DFT results

formula, symmetry, theory, result
BaO9SnSr2Ti2, P3m1, PBE, density 5.700 g/cm³; mean distance to the nearest neighbour 2.146 Å; lattice constant a 5.686 Å; lattice constant c 6.981 Å; mean distance from Ti to its 6 nearest neighbours 1.982 Å; mean distance from Sn to its 6 nearest neighbours 2.072 Å
Cl6CsSnTl, F-43m, PBEsol, density 4.311 g/cm³; mean distance to the nearest neighbour 2.696 Å; lattice constant a 10.10 Å; mean distance from Tl to its 12 nearest neighbours 3.572 Å; mean distance from Cs to its 12 nearest neighbours 3.572 Å
AlRu3Sc2, P-3m1, PBE, density 7.480 g/cm³; mean distance to the nearest neighbour 2.658 Å; lattice constant a 4.459 Å; lattice constant c 5.416 Å; mean distance from Sc to its 8 nearest neighbours 2.729 Å; mean distance from Al to its 8 nearest neighbours 2.712 Å
CdMg5S6, P31m, PBEsol, density 2.579 g/cm³; mean distance to the nearest neighbour 2.450 Å; lattice constant a 6.992 Å; lattice constant c 6.484 Å; mean distance from Cd to its 4 nearest neighbours 2.527 Å; mean distance from Mg to its 4 nearest neighbours 2.446 Å